DFT results

transition-state theory on rev-vdW-DF2//r²SCAN+rVV10 predicts that H2 adsorbed on a full inhibitor layer of octylphosphonic acid (bound by OctPO3H2 → PC8H18O3* + ½ H2; 5.4 per nm²) on clean (110) facet of W (surface cell area 1.48 nm², p = 10 Pa) (remark: r2SCAN+rVV10 missed its lab check on layers' densities and losses) has a log₁₀ of the equilibrium fractional surface coverage of the undissociated molecule at 250 °C, reactions excluded of -10.2.
transition-state theory on ωB97M-V//r²SCAN+rVV10 predicts that tris(methylcyclopentadienyl)yttrium adsorbed on a full inhibitor layer of butanethiol (bound by BuSH + OH* → C4H9S* + H2O; 3.3 per nm²) on amorphous HfO2 with 6.7×10¹⁴ OH/cm² (surface cell area 1.19 nm², p = 10 Pa) (remark: not checked against measurements; crowded by its periodic images; one patch of a glass that a learned potential made; with estimated vibrations) has a log₁₀ of the equilibrium fractional surface coverage of the undissociated molecule at 250 °C, reactions excluded of -4.5.
transition-state theory on r²SCAN+rVV10 predicts that MoCl5 adsorbed on a full inhibitor layer of ethanethiol (bound by EtSH → C2H5S* + ½ H2; 5.0 per nm²) on pristine TiN(100) (surface cell area 1.78 nm², p = 10 Pa) (remark: not checked against measurements; its electronic state is in doubt; the adsorbed precursor is ionized, so this holds only at about one per cell; with estimated vibrations) has a log₁₀ of the equilibrium fractional surface coverage of the undissociated molecule at 400 °C, reactions excluded of -6.2.
transition-state theory on optB88-vdW//r²SCAN+rVV10 gives H2 adsorbed on a full inhibitor layer of butanoic acid (bound by nPrCOOH → C4H7O2* + ½ H2; 6.1 per nm²) on clean (111) facet of Cu (surface cell area 1.48 nm², p = 10 Pa) (remark: r2SCAN+rVV10 missed its lab check on layers' densities and losses) a log₁₀ of the equilibrium fractional surface coverage of the undissociated molecule at 250 °C, reactions excluded of -11.0.
transition-state theory on r²SCAN+rVV10 predicts that MoO2Cl2 adsorbed on a full inhibitor layer of (dimethylamino)trimethylsilane (bound by SiMe3(NMe2) + H* → SiC3H9* + C2H7N; 3.3 per nm²), less one molecule per cell, on Si0.5Ge0.5(100) with OH on the Si end and H on the Ge end of each dimer, placed on alternate sides of the row (surface cell area 1.22 nm², p = 10 Pa) (remark: not checked against measurements; one random arrangement of the alloy; with estimated vibrations) has a log₁₀ of the equilibrium fractional surface coverage of the undissociated molecule at 400 °C, reactions excluded of -7.6.
transition-state theory on ωB97M-V//r²SCAN+rVV10 predicts that hydridodimethylaluminium adsorbed on a full inhibitor layer of (dimethylamino)trimethylsilane (bound by SiMe3(NMe2) + H* → SiC3H9* + C2H7N; 0.7 per nm²) on methylated a-SiO2 slab modeling SiOCH, bearing 2.8 Si-CH3 groups and 1.4 OH groups per nm² (surface cell area 1.45 nm², p = 10 Pa) (remark: not checked against measurements; one patch of a glass that a learned potential made; the slab may have a lower form; with estimated vibrations) has a log₁₀ of the equilibrium fractional surface coverage of the undissociated molecule at 250 °C, reactions excluded of -6.2.
transition-state theory on r²SCAN+rVV10 predicts that H2 adsorbed on a-TiO2 (4.1 OH/nm²) bearing O-MoO2(acac)* formed by O-H* + MoO2(acac)2 → O-MoO2(acac)* + Hacac (surface cell area 1.46 nm², p = 10 Pa) (remark: not checked against measurements; one patch of a glass that a learned potential made; the precursor's own reaction is doubtful) has a log₁₀ of the equilibrium fractional surface coverage of the undissociated molecule at 250 °C, reactions excluded of -8.1.
transition-state theory on optB88-vdW//r²SCAN+rVV10 predicts that H2 adsorbed on hydroxylated monoclinic ZrO2(-111), with 4.5 bridging OH per nm², carrying the product of O-H* + MoO2Br2 → O-MoO2Br* + HBr (1.33 nm² cell, gas at 10 Pa) (remark: not checked against measurements) has a log₁₀ of the equilibrium fractional surface coverage of the undissociated molecule at 250 °C, reactions excluded of -7.9.
transition-state theory on optB88-vdW//r²SCAN+rVV10 predicts that MoCl5 adsorbed on H/Si(110) (1 H on each first-layer Si) (surface cell area 1.25 nm², p = 10 Pa) (remark: not checked against measurements) has a log₁₀ of the equilibrium fractional surface coverage of the undissociated molecule at 250 °C, reactions excluded of -7.4.
transition-state theory on optB88-vdW//r²SCAN+rVV10 predicts that bis(ethylcyclopentadienyl)ruthenium adsorbed on a full inhibitor layer of (dimethylamino)trimethylsilane (bound by SiMe3(NMe2) → SiC5H14N* + ½ H2; 2.0 per nm²), less one molecule per cell, on bare Rh(111) (0.99 nm² cell, gas at 10 Pa) (remark: not checked against measurements; crowded by its periodic images; its electronic state is in doubt; r2SCAN+rVV10's magnetism here may be an artefact; with estimated vibrations) has a log₁₀ of the equilibrium fractional surface coverage of the undissociated molecule at 250 °C, reactions excluded of -3.4.
transition-state theory on r²SCAN+rVV10 gives Mo(C6H6)2 adsorbed on native oxide of molybdenum, modeled as amorphous MoO3 with 4.1 OH per nm² (surface cell area 1.46 nm², p = 10 Pa) (remark: not checked against measurements; a structure isn't fully relaxed; one patch of a glass that a learned potential made) a log₁₀ of the equilibrium fractional surface coverage of the undissociated molecule at 250 °C, reactions excluded of 0.0.
transition-state theory on rev-vdW-DF2//r²SCAN+rVV10 gives H2 adsorbed on a full inhibitor layer of bis(dimethylamino)dimethylsilane (bound by SiMe2(NMe2)2 + H* → SiC4H12N* + C2H7N; 2.8 per nm²) on wurtzite CoO(0001) with 5.7 bridging OH per nm² (a model of native cobalt oxide) (surface cell area 1.40 nm², p = 10 Pa) (remark: r2SCAN+rVV10 missed its lab check on layers' densities and losses; this method nearly closes the oxide's gap) a log₁₀ of the equilibrium fractional surface coverage of the undissociated molecule at 250 °C, reactions excluded of -6.7.
transition-state theory on optB88-vdW//r²SCAN+rVV10 gives bis(ethylbenzene)molybdenum adsorbed on amorphous Si2N2O with 1.7 NH2, 3.4 OH and 3.4 NH per nm² (1.18 nm² cell, gas at 10 Pa) (remark: not checked against measurements; one patch of a glass that a learned potential made; the slab has a lower form) a log₁₀ of the equilibrium fractional surface coverage of the undissociated molecule at 250 °C, reactions excluded of -4.1.
transition-state theory on optB88-vdW//r²SCAN+rVV10 gives bis(ethylcyclopentadienyl)ruthenium adsorbed on distorted bare cubic TaN(100) surface (surface cell area 1.54 nm², p = 10 Pa) (remark: not checked against measurements; a structure isn't fully relaxed; its electronic state is in doubt; the ideal slab's distortion is peculiar to this cell) a log₁₀ of the equilibrium fractional surface coverage of the undissociated molecule at 250 °C, reactions excluded of -3.6.
transition-state theory on optB88-vdW//r²SCAN+rVV10 predicts that butanethiol adsorbed on pristine NiAl(110) (surface cell area 0.92 nm², p = 10 Pa) (remark: not checked against measurements) has a log₁₀ of the equilibrium fractional surface coverage of the undissociated molecule at 250 °C, reactions excluded of -6.0.
transition-state theory on optB88-vdW//r²SCAN+rVV10 gives H2 adsorbed on AlN(0001), with NH2 on three in four of the top Al atoms and NH3 on the rest, carrying the product of Ru(chd)(CO)3 → Ru(chd)(CO)2* + CO (surface cell area 1.00 nm², p = 10 Pa) (remark: not checked against measurements; the polar slab has an unscreened field) a log₁₀ of the equilibrium fractional surface coverage of the undissociated molecule at 250 °C, reactions excluded of -7.8.
transition-state theory on r²SCAN+rVV10 predicts that tetrakis(dimethylamido)molybdenum adsorbed on disordered RuO2 layer on Ru(0001), with 3.8 OH per nm² (a model of ruthenium's native oxide) (surface cell area 1.57 nm², p = 10 Pa) (remark: not checked against measurements; includes a change of the surface's moments; includes a rearrangement of the surface; one patch of a glass that a learned potential made) has a log₁₀ of the equilibrium fractional surface coverage of the undissociated molecule at 250 °C, reactions excluded of 0.0.
transition-state theory on r²SCAN+rVV10 gives AsH3 adsorbed on germanium (100) surface, 2×1 dimer reconstruction, with one hydrogen atom on each dimer atom (surface cell area 1.28 nm², p = 10 Pa) (remark: not checked against measurements) a log₁₀ of the equilibrium fractional surface coverage of the undissociated molecule at 250 °C, reactions excluded of -8.9.
transition-state theory on optB88-vdW//r²SCAN+rVV10 predicts that MoCl5 adsorbed on (0001) face of beta-Si3N4 with a mixed termination of 6.0 Cl and 6.0 NH per square nanometre (surface cell area 1.50 nm², p = 10 Pa) (remark: not checked against measurements) has a log₁₀ of the equilibrium fractional surface coverage of the undissociated molecule at 250 °C, reactions excluded of -8.7.
transition-state theory on r²SCAN+rVV10 gives MoF6 adsorbed on a full inhibitor layer of trimethoxy(propyl)silane (bound by Si(nPr)(OMe)3 → SiC5H13O2* + CH2O* + ½ H2; 2.0 per nm²), less one molecule per cell, on clean (110) facet of Mo (surface cell area 1.54 nm², p = 10 Pa) (remark: not checked against measurements; the reference layer relaxed to a lower form; with estimated vibrations) a log₁₀ of the equilibrium fractional surface coverage of the undissociated molecule at 400 °C, reactions excluded of 0.0.
transition-state theory on optB88-vdW//r²SCAN+rVV10 gives WF6 adsorbed on a full inhibitor layer of (dimethylamino)trimethylsilane (bound by SiMe3(NMe2) + H* → SiC3H9* + C2H7N; 2.7 per nm²) on amorphous Al2O3 with 7.2×10¹⁴ OH/cm² (surface cell area 1.11 nm², p = 10 Pa) (remark: not checked against measurements; one patch of a glass that a learned potential made; the slab has a lower form; with estimated vibrations) a log₁₀ of the equilibrium fractional surface coverage of the undissociated molecule at 400 °C, reactions excluded of -8.6.
transition-state theory on r²SCAN+rVV10 gives bis(ethylcyclopentadienyl)ruthenium adsorbed on a full inhibitor layer of (3-aminopropyl)triethoxysilane (bound by APTES → SiC9H22NO3* + ½ H2; 1.3 per nm²) on bare Ru(0001) (1.57 nm² cell, gas at 10 Pa) (remark: not checked against measurements; with estimated vibrations) a log₁₀ of the equilibrium fractional surface coverage of the undissociated molecule at 250 °C, reactions excluded of -5.7.
transition-state theory on r²SCAN+rVV10 gives tricarbonyl(trimethylenemethane)ruthenium adsorbed on a full inhibitor layer of butanethiol (bound by BuSH + OH* → C4H9S* + H2O; 5.8 per nm²) on hydroxylated hexagonal La2O3(0001), with 10.0 OH per nm² (1.20 nm² cell, gas at 10 Pa) (remark: not checked against measurements; the slab has a lower form; the surface has many forms, and lower ones may exist; with estimated vibrations) a log₁₀ of the equilibrium fractional surface coverage of the undissociated molecule at 250 °C, reactions excluded of -10.9.